Calculated properties

We ran r2SCAN meta-GGA on rhombohedral bismuth tribromide (BiBr3) (space group R-3c) and found that its ρ_calc is 5.39 g/cm³, its energy relative to the most stable decomposition products is 41 meV/atom and its cohesive energy of the solid is 2.37 eV per atom. When BiBr3 (P21/c) is measured, the density is 5720 kg/m³, or 5.72 g/cm³ (298 K) and the cohesive energy is 1.96 eV per atom (heats of formation).